Calculated properties

NbO (Pm-3m) / SOGGA11 (remark: without LO-TO splitting) / top zone-centre optical mode 456 1/cm
In5GaP2Bi4 (C2, no. 5) / GGA-PBEsol (remark: without LO-TO splitting) / top zone-centre optical mode 294 1/cm
NaLiAl2Te4 (I-4) / r²SCAN (remark: without LO-TO splitting) / top zone-centre optical mode 324 1/cm
Ru2Nb (Fd-3m, no. 227) / SG4 (remark: without LO-TO splitting) / top zone-centre optical mode 313 1/cm
TlRhTiMg (F-43m, no. 216) / r²SCAN (remark: without LO-TO splitting) / top zone-centre optical mode 297 1/cm
AgMgCsS2 (Cmme, no. 67), under biaxial strain of +3% in the (010) plane, other dimensions fixed / PET-OMAD-S+D3(BJ) (machine-learned potential) (remark: without LO-TO splitting) / top zone-centre optical mode 382 1/cm
MnSr2O3 (Immm, no. 71), under uniaxial strain of +0.5% in the [010] direction / GGA-PBEsol (remark: without LO-TO splitting) / top zone-centre optical mode 522 1/cm
Rh2IrTi3 (P4/mmm, no. 123) / PET-OMat-S (machine-learned potential) (remark: without LO-TO splitting) / top zone-centre optical mode 275 1/cm